Simulation summary

[optB88-vdW//rev-vdW-DF2] cyclo[CH(SiI)CHCHCHCH]* dissociating to (Cp)* + SiI* on the nickel/silicon-terminated NiSi(010) surface (axes b < a < c) (remark: not checked against measurements): reaction energy with each species adsorbed separately = -0.21 eV